{"compound": "the gas-phase dissociative electron attachment e⁻ + nPrCOOH → CH3CH2CH2CO⁻ + OH", "system": "parent molecule: butyric acid", "method": "r²SCAN-D4//ωB97X-D3(BJ)", "remark": "not checked against measurements", "thermochemical threshold at 0 K [eV]": 4.25}